Crystal & Symmetry & Case & Method & Remark & Result \\
\hline
Li7SbO6 & R3 & - & r2SCAN & - & Kurtz–Perry effective second-harmonic generation coefficient dKP 0.42 pm/V; d_max for E(2ω) ∥ E(ω) 0.60 pm/V; Miller's delta 0.053 pm/V \\
hexagonal AlPdY & - & - & r2SCAN & - & SC gap 0.16 meV; relative variation of the superconducting energy gap Δ 55 %; London penetration depth λL 57 nm; SC coherence length (ξ) 400 nm; γ (with electron-phonon mass enhancement) 7.2 mJ/(K² mol of formula units); total DOS at the Fermi level (both spins) 0.68 per eV per atom \\
AuSr2N & Cmcm & free carriers (electrons) & r2SCAN with spin–orbit coupling & The undoped crystal's own electrons and holes change the coefficient by 10 μV/K or more up to 10²⁰ per cm³ at 300 K, up to 10²⁰ at 600 K and up to 10²⁰ at 900 K, and the second set's often at heavier doping and lower temperature too. Those values hang on the gap, and on giving electrons and holes the same relaxation time. r2SCAN can close a real gap. HSE06 gives these bands a gap of 0.05 eV & S at carrier concentration 1e+18 cm⁻³ and T = 900 K -50 uV/K; S at carrier concentration 1e+19 cm⁻³ and T = 900 K -51 uV/K; S at carrier concentration 1e+20 cm⁻³ and T = 900 K -64 uV/K; S at carrier concentration 1e+21 cm⁻³ and T = 900 K -60 uV/K \\
SrCaO2 & I41/amd & - & r2SCAN & - & Sr-projected mean phonon frequency 156 1/cm; Ca-projected mean phonon frequency 215 1/cm; O-projected mean phonon frequency 318 1/cm \\
In5AuS8 & F-43m & - & r2SCAN & may be too low, without LO-TO splitting & highest lattice vibrational frequency 367 1/cm \\
MgS2 & Pa-3 & - & HSE06 & - & optical permittivity ε_opt 4.99; RI 2.23; birefringence magnitude 0.000; sub-bandgap reflectance 0.145; electronic polarizability 7.76 Å³ per formula unit \\
TiMgAg2S4 & I-4 & - & r2SCAN & - & optical permittivity ε_opt 6.58; ionic permittivity 3.10; RI 2.57; birefringence magnitude 0.096; sub-bandgap reflectance 0.193; electronic polarizability 28.2 Å³ per formula unit \\
omeiite (OsAs2) & Pnnm & holes in the valence band & HSE06 with spin–orbit coupling & - & S at carrier concentration 1e+18 cm⁻³ and T = 600 K 711 uV/K; S at carrier concentration 1e+19 cm⁻³ and T = 600 K 513 uV/K; S at carrier concentration 1e+20 cm⁻³ and T = 600 K 318 uV/K; S at carrier concentration 1e+21 cm⁻³ and T = 600 K 140 uV/K \\
Al3GaAs4 & P-43m & - & r2SCAN & signs depend on the cell's orientation & clamped-ion electro-optic coefficient r41 -2.01 pm/V \\
SnMg4Ge & R-3m & holes in the valence band & r2SCAN with spin–orbit coupling & The undoped crystal's own electrons and holes change the coefficient by 10 μV/K or more up to 10¹⁹ per cm³ at 300 K, up to 10¹⁹ at 600 K and up to 10²⁰ at 900 K, and the second set's often at heavier doping and lower temperature too. Those values, of which some even have their sign reversed, hang on the gap, and on giving electrons and holes the same relaxation time. r2SCAN usually makes a gap too narrow. HSE06 gives these bands a gap of 0.13 eV & S at carrier concentration 1e+18 cm⁻³ and T = 300 K 16 uV/K; S at carrier concentration 1e+19 cm⁻³ and T = 300 K 161 uV/K; S at carrier concentration 1e+20 cm⁻³ and T = 300 K 91 uV/K; S at carrier concentration 1e+21 cm⁻³ and T = 300 K 32 uV/K \\
AlLaSrS4 & P21/m & holes in the valence band & HSE06 with spin–orbit coupling & - & S at carrier concentration 1e+18 cm⁻³ and T = 900 K 672 uV/K; S at carrier concentration 1e+19 cm⁻³ and T = 900 K 474 uV/K; S at carrier concentration 1e+20 cm⁻³ and T = 900 K 277 uV/K; S at carrier concentration 1e+21 cm⁻³ and T = 900 K 94 uV/K \\
Hf2TeS6 & C2/m & free carriers (electrons) & r2SCAN with spin–orbit coupling & - & maximum power factor divided by relaxation time at room temperature 8.1 ×10¹⁰ W/(m K² s); maximum power factor divided by relaxation time at 600 K 18 ×10¹⁰ W/(m K² s); maximum power factor divided by relaxation time at 900 K 34 ×10¹⁰ W/(m K² s) \\